First-principles data

SevenNet-l3i5 (machine-learned potential) gives tetragonal CsNbO3 [P4mm, No. 99] a lowest optical-branch frequency at the BZ center (negative for an imaginary mode) of 74.79 cm⁻¹. PBEsol predicts that MnMoRh2 [P4/mmm] (remark: not the ground state) has a lowest optical-branch frequency at the BZ center (negative for an imaginary mode) of 53.73 cm⁻¹.